With ωB97X-D3(BJ), we obtain for the reactant complex of the gas-phase reaction Hf(CH3O)3Cp + SiH(OSiH3)3 → HfH(CH3O)3 + Si(OSiH3)3(cyclo[CHCHCHCHCH]) (singlet; second reactant: a molecular model of a hydride; surface modeled: silica) a Hf-C distance (bond that the reaction breaks) of 2.49 Å, a Hf-C Mayer bond order (bond that the reaction breaks) of 1.75, a Si-H distance (bond that the reaction breaks) of 1.47 Å, a Si-H Mayer bond order (bond that the reaction breaks) of 0.97, a Hf-H distance (bond that the reaction forms) of 3.50 Å and a Hf-H Mayer bond order (bond that the reaction forms) of 0.00.